Simulation summary

Within ωB97X-D3(BJ), gaseous SiH2Cl⁺ (singlet, cation of: chlorosilyl radical) is found to have a Si(center)–H(ligand) distance of 1.466 Å, a Si–Cl distance of 1.943 Å, a Cl-Si-H bond angle of 118 deg and an angle between two Si–H bonds of 123 deg.
The reaction N-H* + MoOF4 → N-MoOF3* + HF on β-Si₃N₄(0001) with 6.0 × 10¹⁴ cm⁻² OH and 6.0 × 10¹⁴ cm⁻² NH (surface cell area 1.50 nm², p = 10 Pa) was studied in transition-state theory on HSE06-D3(BJ)//r²SCAN+rVV10 (remark: r2SCAN+rVV10 missed its lab check on sticking probabilities; a lower path may exist; includes a surface proton's move; the slab has a lower form; with estimated vibrations), where its log10 of the forward rate constant from the adsorbed state (s⁻¹) at 250 °C equals -10.3.
A Cl atom (in Cl3Hf; bonded to Hf, and to 2 Zn of the surface) of reacted HfCl4 (split into Cl3Hf (on F, O and Zn) and Cl (on Zn)) on fluorinated wurtzite ZnO(10-10), with 11.9 F per nm² (adsorption density 0.75 nm⁻²) was studied in HSE06 ΔSCF on r²SCAN+rVV10 geometries (remark: its lab check passed, but had no case like this; the surface is metastable, as it has a lower form; other products may be lower), where its EB(Cl 2p3/2) (adsorbate-free surface E_vac = 0, calibrated to one experimental line) equals 206.16 eV.
Within LAK on r²SCAN geometries, an In atom (neighbours O at 2.05, 2.14, 2.17, 2.32, 2.42 and 2.42 Å; nearest metal Zn at 3.19 Å; 2.65 Å from the defect) at interstitial H (charge +1; as a hydroxyl; nearest metals In at 2.6 Å, In at 2.7 Å, In at 2.7 Å, Zn at 2.8 Å and Ga at 3.2 Å) in amorphous InGaZnO_x (In/Ga/Zn molar ratio 2/1/1) (remark: such values missed their lab check, which had only other elements; a learned potential made the glass) is found to have a ¹¹⁵In nuclear quadrupole coupling constant (C_Q) of -324 MHz and an electric field gradient asymmetry parameter of 0.64.